Computed values

r2SCAN run on monoclinic Ga6AsSb5 (Cm, No. 8), point defect Si(Ga) (site 6 of 6), substitution level 1/18 (remark: doubtful) finished: substitutional energy = 1.33 eV
AM05 run on monoclinic Pt2Ni2SiGe3 (Pm, No. 6), point defect Pb(Pt) (next to 5 Ge, 4 Ni and 1 Si), substitution level 1/8 (remark: doubtful: it includes the strain energy of another functional's geometry) finished: substitutional energy = 4.38 eV